DFT results

When Ga2GeO5 [Pnnm] (at 300 K) is calculated with r2SCAN, the median mean free path Λ of thermal energy carriers is 11 nm, the median group velocity of heat-carrying phonons is 3.1 km s⁻¹ and the median phonon scattering time for heat-carrying modes is 3.0 ps. When LiSr3NbO6 [R-3c] is calculated with r2SCAN, the calculated Eg (direct) is 3.85 eV. When Ag1 In1 Mg2 Se4 [Cm] is calculated with r²SCAN and r²SCAN+rVV10, the electronic contribution to the dielectric constant is 5.92, the ε_ion is 3.12, the optical index n is 2.43, the Δn is 0.071, the reflectivity below the band gap is 0.174 and the electronic part of the polarisability (αel) is 31.7 Å³ per formula unit. We ran r2SCAN on La2Pt2O7 [Fd-3m] and found that its SOC-corrected cohesive energy is 5.58 eV per atom. We ran r²SCAN + spin-orbit coupling on p-type carriers in Ga7 In1 O12 [P1̄] and found that its maximum PF/τ at 300 K is 13 ×10¹⁰ W/(m K² s), its maximum PF/τ at 600 K is 16 ×10¹⁰ W/(m K² s) and its maximum PF/τ at 900 K is 17 ×10¹⁰ W/(m K² s). When p-type carriers in F6 O1 Zn4 [P4₂/nmc] is calculated with r²SCAN + spin-orbit coupling, the S (600 K, doping 1e+18 cm⁻³) is 837 μV K⁻¹, the S (600 K, doping 1e+19 cm⁻³) is 639 μV K⁻¹, the S (600 K, doping 1e+20 cm⁻³) is 441 μV K⁻¹ and the S (600 K, doping 1e+21 cm⁻³) is 244 μV K⁻¹. When Ge1 Mo1 O4 [I4₁md] is calculated with r²SCAN+U, the average phonon frequency of the Ge atoms is 257 cm⁻¹, the average phonon frequency of the Mo atoms is 257 cm⁻¹ and the average phonon frequency of the O atoms is 484 cm⁻¹. We ran r2SCAN on Ag3BiO4 [P-43n] (remark: has imaginary modes; may be too low, without LO-TO splitting) and found that its maximum phonon wavenumber is 417 cm⁻¹. We ran r2SCAN on BaCa4Cu2N4 [P4/ncc] (at 600 K) and found that its median mean free path Λ of thermal energy carriers is 12 nm, its median group velocity of heat-carrying phonons is 2.4 km s⁻¹ and its median phonon scattering time for heat-carrying modes is 5.3 ps. When Cu6GeWS8 [P63mc] is calculated with r2SCAN, the αe is 0.162, the electron polaron binding energy is 5.9 meV, the electron-polaron mass m_pol is 0.31 m_0, the dimensionless Fröhlich hole–phonon coupling constant is 0.333, the E_bind of the hole polaron is 12 meV and the polaron effective mass mp* (holes) is 1.5 m_0. We ran HSE06 on Al1 N2 Sc1 [Pmc2₁] and found that its electronic contribution to the dielectric constant is 5.07, its optical index n is 2.25, its Δn is 0.075, its reflectivity below the band gap is 0.148 and its electronic part of the polarisability (αel) is 6.67 Å³ per formula unit. When marcasite-type RuTe2 [Pnnm] is calculated with r2SCAN, the Fröhlich-model mass m* of valence-band holes is 0.42 m_0 and the electron Fröhlich mass is 0.90 m_0. We ran r2SCAN on Mg1 O6 Ru2 [P4₂/mnm] (300 K) and found that its frequency at 50% cumulative lattice thermal conductivity is 85 cm⁻¹ and its frequency at 90% cumulative lattice thermal conductivity is 204 cm⁻¹. We ran r²SCAN + spin-orbit coupling on n-type carriers in Ag4 P10 Sn1 [R3m] (remark: The undoped crystal's own electrons and holes change the coefficient by 10 μV/K or more up to 10¹⁹ per cm³ at 300 K, up to 10²⁰ at 600 K and up to 10²⁰ at 900 K, and the second set's often at heavier doping and lower temperature too. Those values, of which some even have their sign reversed, hang on the overlap, and on giving electrons and holes the same relaxation time. r2SCAN can close a real gap. HSE06 gives these bands no gap) and found that its maximum PF/τ at 300 K is 4.8 ×10¹⁰ W/(m K² s), its maximum PF/τ at 600 K is 15 ×10¹⁰ W/(m K² s) and its maximum PF/τ at 900 K is 26 ×10¹⁰ W/(m K² s). We ran r2SCAN on Al2 Pd1 Pt3 Y2 [P3m1] and found that its relative increase in electrical resistivity with temperature at 300 K is 0.36 % per K, its electrical resistivity at 77 K is 3.3 μΩ-cm, its resistivity of a 8 nm nanowire along the most favorable of the three axes at 300 K is 29 μΩ-cm, its current-weighted average electron MFP ⟨ℓ⟩ at 300 K is 8.3 nm, its Drude relaxation time at 300 K is 12 fs and its electronic thermal conductivity from the Wiedemann–Franz law at 300 K is 38 W/mK. When Ga1 O12 P2 S1 Ta1 [Cc] is calculated with r2SCAN, the largest electronic linear electro-optic coefficient r^el is 1.07 pm/V.